Calculated properties

junction between Sr$_{0.5}$Ca$_{0.5}$Zr$_{0.5}$Ti$_{0.5}$O$_3$ and KTaO$_3$ on a (001) KTaO$_3$ substrate
functional: a dielectric-dependent hybrid + spin-orbit coupling
remark: this method failed a lab check: barrier for electrons
electron barrier from the first layer into the second: -0.788 eV

junction between GaAsSb (Sb fraction 0.1875) and InGaAs (In fraction 0.25) on a (001) InP substrate
functional: HSE06 + spin-orbit coupling
electron barrier from the first layer into the second: -0.161 eV
hole barrier from the first layer into the second: 0.180 eV
calculated first layer's gap: 0.590 eV
calculated second layer's gap: 0.609 eV